Computed values

alpha-quartz GeO₂(0001) surface, 5.6 Å thick layer by PBEsol => electron affinity χ 5.80 eV